First-principles data

Calculations on RuAl (space group No. 123) with r²SCAN (remark: doubtful: two programs disagree under PBEsol) yield a refractive index at 589 nm of 0.987 and a refractive index at 193 nm of 2.236.